Calculated properties

compound & space group & case & method & remark & result \\
\hline
MoP & P$\bar{6}$m2, hexagonal & Cl trapped at a vacancy of Mo, Cl adjacent to 2 Mo and 6 P & r2SCAN+rVV10 on rescaled r2SCAN geometries & not checked against measurements & ZPE-uncorrected E$_{bind}$(Cl_i–vacancy) with attraction taken as positive 3.69 eV; Cl–vacancy binding energy (relative to interstitial Cl, positive for attraction, with r2SCAN ZPE correction) 3.71 eV \\
AlTi$_2$C & P6$_3$/mmc, hexagonal & Cl trapped at a vacancy of Al, Cl adjacent to 6 Ti and 6 Al & r2SCAN+rVV10 on rescaled r2SCAN geometries & not checked against measurements & ZPE-uncorrected E$_{bind}$(Cl_i–vacancy) with attraction taken as positive 3.72 eV; Cl–vacancy binding energy (relative to interstitial Cl, positive for attraction, with r2SCAN ZPE correction) 3.74 eV \\
Ti$_2$CN & I4$_1$/amd, tetragonal & Cl trapped at a vacancy of N, Cl surrounded by 6 Ti, 8 C and 4 N & RPBE on rescaled r2SCAN geometries & not checked against measurements; the lowest interstitial has a host atom off its site, which may take a high barrier to reach; in the undisturbed crystal it would dissolve less, bind to vacancies much more strongly and perhaps move faster; the small cell strains the interstitial, raising its energy & ZPE-uncorrected E$_{bind}$(Cl_i–vacancy) with attraction taken as positive 5.30 eV; Cl–vacancy binding energy (relative to interstitial Cl, positive for attraction, with r2SCAN ZPE correction) 5.30 eV \\
MoSi$_2$ & I4/mmm, tetragonal & Cl trapped at a vacancy of Mo, nearest neighbors of Cl: 5 Si & PBEsol on rescaled r2SCAN geometries & not checked against measurements & ZPE-uncorrected E$_{bind}$(Cl_i–vacancy) with attraction taken as positive 5.54 eV; Cl–vacancy binding energy (relative to interstitial Cl, positive for attraction, with r2SCAN ZPE correction) 5.55 eV \\
RuTi & Pm-3m & Cl trapped at a vacancy of Ru, Cl next to 4 Ti and 1 Ru & r2SCAN+rVV10 on rescaled r2SCAN geometries & not checked against measurements & ZPE-uncorrected E$_{bind}$(Cl_i–vacancy) with attraction taken as positive 4.77 eV; Cl–vacancy binding energy (relative to interstitial Cl, positive for attraction, with r2SCAN ZPE correction) 4.79 eV \\
HfN & Fm$\bar{3}$m, cubic & Cl trapped at a vacancy of N, Cl adjacent to 6 Hf and 12 N & r2SCAN & not checked against measurements; the small cell strains the interstitial, raising its energy & ZPE-uncorrected E$_{bind}$(Cl_i–vacancy) with attraction taken as positive 5.23 eV; ZPE-corrected binding energy of interstitial chlorine to the vacancy (positive for attraction) 5.23 eV \\
Al$_3$Ni$_2$ & P$\bar{3}$m1, trigonal & Cl trapped at a vacancy of Ni, nearest neighbors of Cl: 4 Al & RPBE on rescaled r2SCAN geometries & not checked against measurements; the lowest interstitial has a host atom off its site, which may take a high barrier to reach; in the undisturbed crystal it would dissolve less, bind to vacancies much more strongly and perhaps move faster & ZPE-uncorrected E$_{bind}$(Cl_i–vacancy) with attraction taken as positive 1.28 eV; Cl–vacancy binding energy (relative to interstitial Cl, positive for attraction, with r2SCAN ZPE correction) 1.28 eV \\